First-principles data

amorphous In-Ga-O with In:Ga = 3:1, random O atom, no defects introduced; LAK with a full core hole on r2SCAN geometries (remark: such values missed their lab check; a learned potential made the glass); site-to-site scatter of the normalized first moment of the O K-edge absorption spectrum (1σ, 32 sites) 0.26 eV; spectral centroid E$_c$ of the O K-edge absorption over 528–548 eV at 1 eV broadening, calibrated using the measured ZnO peak and averaged over the 8 sites with 2 In + 1 Ga coordination 538.36 eV; site-averaged O K-edge XANES centroid for O coordinated by 3 In (6 sites, range 528–548 eV, broadening 1 eV, aligned to the experimental ZnO peak) 538.11 eV; spectral centroid E$_c$ of the O K-edge absorption over 528–548 eV at 1 eV broadening, calibrated using the measured ZnO peak and averaged over the 5 sites with 3 In + 1 Ga coordination 538.30 eV; site-averaged O K-edge XANES centroid for O coordinated by 4 In (6 sites, range 528–548 eV, broadening 1 eV, aligned to the experimental ZnO peak) 538.29 eV; spectral centroid E$_c$ of the O K-edge absorption over 528–548 eV at 1 eV broadening, calibrated using the measured ZnO peak and averaged over the 6 sites with 1 In + 2 Ga coordination 538.51 eV
amorphous In-Ga-Zn oxide (In:Ga:Zn = 4:2:3), random O atom, defect-free; LAK with a full core hole on r2SCAN geometries (remark: such values missed their lab check; a learned potential made the glass); site-to-site scatter of the normalized first moment of the O K-edge absorption spectrum (1σ, 32 sites) 0.26 eV; O K-edge XAS centroid (528–548 eV, 1 eV broadening, calibrated to the measured ZnO peak, averaged over the 3 O sites bonded to 2 In, 1 Ga and 1 Zn) 538.58 eV; spectral centroid E$_c$ of the O K-edge absorption over 528–548 eV at 1 eV broadening, calibrated using the measured ZnO peak and averaged over the 3 sites with 2 In + 1 Zn coordination 538.34 eV; spectral centroid E$_c$ of the O K-edge absorption over 528–548 eV at 1 eV broadening, calibrated using the measured ZnO peak and averaged over the 3 sites with 3 In + 1 Zn coordination 538.37 eV; spectral centroid E$_c$ of the O K-edge absorption over 528–548 eV at 1 eV broadening, calibrated using the measured ZnO peak and averaged over the 4 sites with 1 In + 2 Ga coordination 538.60 eV; O K-edge XAS centroid (528–548 eV, 1 eV broadening, calibrated to the measured ZnO peak, averaged over the 6 O sites bonded to 1 In, 1 Ga and 1 Zn) 538.48 eV